First-principles data

1. Ta2C (R-3m): r2SCAN+D4, with independent particles k (film, λ = 248 nm) 2.30, thin-film refractive index (n) at λ = 248 nm 2.80
2. trigonal GeMgNaTe3 (P-31m): r2SCAN with the gap of HSE06, with independent particles k (film, λ = 248 nm) 1.57, thin-film refractive index (n) at λ = 248 nm 2.88
3. triclinic ordered W0.5Mo0.5O3 (P-1): r2SCAN+U with the gap of HSE06, with independent particles k (film, λ = 248 nm) 1.56, thin-film refractive index (n) at λ = 248 nm 2.81
4. orthorhombic nickel palladium oxide Ni2PdO4 (Cmmm): r2SCAN+U with the gap of HSE06, with independent particles k (film, λ = 248 nm) 1.42, thin-film refractive index (n) at λ = 248 nm 3.12
5. rhombohedral copper tantalum oxide CuTaO3 (R-3): r2SCAN+U with the gap of HSE06, with independent particles k (film, λ = 248 nm) 0.77, thin-film refractive index (n) at λ = 248 nm 1.64
6. orthorhombic Bi12O26Se2Te5Y2 (Fmm2): r2SCAN+rVV10 with the gap of HSE06, with independent particles k (film, λ = 248 nm) 1.59, thin-film refractive index (n) at λ = 248 nm 2.85
7. trigonal GST-225: r2SCAN+D4, with independent particles k (film, λ = 248 nm) 1.99, thin-film refractive index (n) at λ = 248 nm 1.12
8. rhombohedral Bi5S12Sb3 (R3): r2SCAN+rVV10 with the gap of HSE06, with independent particles k (film, λ = 248 nm) 2.23, thin-film refractive index (n) at λ = 248 nm 2.15
9. rhombohedral LiO6PbReSr (R3): r2SCAN with the gap of HSE06, with independent particles k (film, λ = 248 nm) 1.37, thin-film refractive index (n) at λ = 248 nm 1.73
10. monoclinic La6Ni6P16S (Cm): r2SCAN, with independent particles k (film, λ = 248 nm) 2.23, thin-film refractive index (n) at λ = 248 nm 2.45
11. orthorhombic Bi4Nb2O11PbTe (Pmc2_1): r2SCAN with the gap of HSE06, with independent particles k (film, λ = 248 nm) 1.75, thin-film refractive index (n) at λ = 248 nm 2.93
12. tetragonal InBi (indium bismuthide) (P4/nmm): r2SCAN+rVV10, with independent particles k (film, λ = 248 nm) 2.90, thin-film refractive index (n) at λ = 248 nm 0.94
13. BiBr3 (R-3c): r2SCAN with the gap of HSE06, with independent particles k (film, λ = 248 nm) 2.04, thin-film refractive index (n) at λ = 248 nm 2.08
14. orthorhombic tantalum rhenium boride Ta2Re4B3 (Ima2): r2SCAN+rVV10, with independent particles k (film, λ = 248 nm) 2.60, thin-film refractive index (n) at λ = 248 nm 2.65
15. Ba3GaO5 (I4/mcm): r2SCAN, with independent particles k (film, λ = 248 nm) 0.01, thin-film refractive index (n) at λ = 248 nm 2.21
16. tetragonal MgMoO6PbSr (I-4): r2SCAN with the gap of HSE06, with independent particles k (film, λ = 248 nm) 1.73, thin-film refractive index (n) at λ = 248 nm 1.95
17. cubic BaInKMoO6 (F-43m): r2SCAN with the gap of HSE06, with independent particles k (film, λ = 248 nm) 1.36, thin-film refractive index (n) at λ = 248 nm 2.69
18. tetragonal barium osmium iridium boride Ba2OsIr3B4 (P-4m2): r2SCAN, with independent particles k (film, λ = 248 nm) 1.52, thin-film refractive index (n) at λ = 248 nm 2.44
19. Ir5Al3 (P4/mmm): r2SCAN, with independent particles k (film, λ = 248 nm) 2.06, thin-film refractive index (n) at λ = 248 nm 2.06
20. tetragonal rubidium aluminum telluride RbAlTe2 (I4/mcm): r2SCAN+rVV10 with the gap of HSE06, with independent particles k (film, λ = 248 nm) 1.33, thin-film refractive index (n) at λ = 248 nm 3.23
21. tetragonal lanthanum nickel silicide LaNiSi (I4_1md): r2SCAN, with independent particles k (film, λ = 248 nm) 1.78, thin-film refractive index (n) at λ = 248 nm 2.04
22. Na2InAlTe4 (I-4): r2SCAN+rVV10 with the gap of HSE06, with independent particles k (film, λ = 248 nm) 1.65, thin-film refractive index (n) at λ = 248 nm 2.82
23. Sc2TiCN2 (I4/mmm): r2SCAN, with independent particles k (film, λ = 248 nm) 1.56, thin-film refractive index (n) at λ = 248 nm 2.53
24. monoclinic AgAl2In4Li5Te12 (C2): r2SCAN with the gap of HSE06, with independent particles k (film, λ = 248 nm) 1.56, thin-film refractive index (n) at λ = 248 nm 2.79
25. MgTi2N3 (Fddd): r2SCAN, with independent particles k (film, λ = 248 nm) 1.42, thin-film refractive index (n) at λ = 248 nm 2.87
26. hexagonal copper rhodium oxide CuRhO2 (P6_3/mmc): r2SCAN with the gap of HSE06, with independent particles k (film, λ = 248 nm) 1.53, thin-film refractive index (n) at λ = 248 nm 2.91
27. HfNb2ON4 (Cmc21): r2SCAN with the gap of HSE06, with independent particles k (film, λ = 248 nm) 1.83, thin-film refractive index (n) at λ = 248 nm 2.61
28. Sn6SiO8 (F-43m): r2SCAN with the gap of HSE06, with independent particles k (film, λ = 248 nm) 1.41, thin-film refractive index (n) at λ = 248 nm 2.61
29. orthorhombic CsHg2MgRbTe4 (Ima2): r2SCAN+rVV10 with the gap of HSE06, with independent particles k (film, λ = 248 nm) 1.98, thin-film refractive index (n) at λ = 248 nm 2.49
30. monoclinic Cl2HP5Pt5S5 (Pc): r2SCAN with the gap of HSE06, with independent particles k (film, λ = 248 nm) 1.72, thin-film refractive index (n) at λ = 248 nm 2.64
31. triclinic strontium lanthanum bismuth sulfide Sr5La19Bi3S29 (P1): r2SCAN with the gap of HSE06, with independent particles k (film, λ = 248 nm) 1.70, thin-film refractive index (n) at λ = 248 nm 2.76
32. rhombohedral calcium zirconium nitride CaZrN2 (R-3m): r2SCAN with the gap of HSE06, with independent particles k (film, λ = 248 nm) 1.02, thin-film refractive index (n) at λ = 248 nm 2.04